First-principles data

Compound & System & Theory & Remark & Position of the +2/+1 charge transition level relative to the valence-band maximum of 4H-SiC [eV] \\
\hline
silicon on the carbon site near the interface of SiO2 with the polar faces of 4H-SiC (model 3) & 3.8 Å into the 4H-SiC from interface 1, the Si face, (0001), of 4H-SiC against SiO2, at a site bonded to 4 Si & HISS & one site in one model; one charge is only metastable; the same calculation in HSE06 missed its lab check & -0.21 \\